First-principles data

formula & symmetry & functional & highest Γ-point phonon frequency of the simulation cell [1/cm] \\
\hline
Ba5CaSr2Ta4O18 & P-6 & MACE-MPA-0 (machine-learned potential) & 785.3 \\